Simulation summary

We ran r²SCAN+rVV10 on CH6CaN2O10Re2 (P-1, #2) and found that its hole mass 15° off [1−10] is 32 m₀.
When C9H6Cl4N4O2 (P-1, #2) is calculated with r²SCAN+rVV10, the 2p-projected electron count per N site in the occupied bands is 3.8, the DOS-weighted average of E − E_VBM over occupied N 2p states is -5.69 eV, the 3p-projected electron count per Cl site in the occupied bands is 5.0 and the DOS-weighted average of E − E_VBM over occupied Cl 3p states is -4.41 eV.